Ag2Ga2TeSe3 (C2) / r²SCAN+rVV10 / phonon contribution to the Helmholtz free energy (T = 50 K) 23 meV atom⁻¹ / phonon contribution to the Helmholtz free energy (T = 100 K) 16 meV atom⁻¹ / phonon contribution to the Helmholtz free energy (T = 200 K) -11 meV atom⁻¹ / phonon contribution to the Helmholtz free energy (T = 298 K) -49 meV atom⁻¹ / phonon contribution to the Helmholtz free energy (T = 600 K) -210 meV atom⁻¹ / phonon contribution to the Helmholtz free energy (T = 1000 K) -483 meV atom⁻¹
Ho3GaS6 (Cmc21) / r2SCAN / formation energy -2.0 eV/atom